Computed values

CHC* dissociation into CH* and C* on Ru(0001) with 3.9 preadsorbed O atoms per nm², slab cell with a surface area of 1.02 nm² by harmonic transition-state theory on r²SCAN+rVV10//rev-vdW-DF2 (remark: the same calculation in rev-vdW-DF2 missed its lab check on clean surfaces' barriers) => log10 of the forward rate constant in s⁻¹ (200 °C) -0.6, log10 of the forward rate constant in s⁻¹ (300 °C) 1.7, log10 of the forward rate constant in s⁻¹ (400 °C) 3.4, log10 of the backward rate constant in s⁻¹ (300 °C, per site at unit coverages) 4.2
reaction MoH(cyclo[CCHCHCHCH])(CO)3* → MoH(CO)3* + cyclo[CCHCHCHCH]* on Mo(110) by harmonic transition-state theory on rev-vdW-DF2 (remark: this method missed its lab check on barriers; the barrier may be far too high, as the path may not begin at the reactant's lowest pose) => log10 of the forward rate constant in s⁻¹ (200 °C) 5.4, log10 of the forward rate constant in s⁻¹ (300 °C) 6.7, log10 of the forward rate constant in s⁻¹ (400 °C) 7.7, log10 of the backward rate constant in s⁻¹ (300 °C, per site at unit coverages) 3.2